DFT results

1. AsP3 (Cm): DFT-LDA (remark: doubtful: it includes the strain energy of another functional's geometry) energy of mixing from P and As in the Cmce structure 29.34 meV/atom